Simulation summary

Calculations on O trapped at a vacancy of Ti in Ti₃SiC₂ (No. 194) (most stable of the nonequivalent Ti vacancy sites, O neighboring 3 Ti, one Si displaced from its regular site to a lattice site of Ti) with RPBE on rescaled r2SCAN geometries (remark: not checked against measurements; the lowest interstitial has a host atom off its site, which may take a high barrier to reach; the lone vacancy reconstructs, with one Si atom moved from its own site to a site of Ti) yield an interstitial O–vacancy binding energy without zero-point correction (positive = attractive) of 1.34 eV and an O–vacancy binding energy (relative to interstitial O, positive for attraction, with r2SCAN ZPE correction) of 1.34 eV.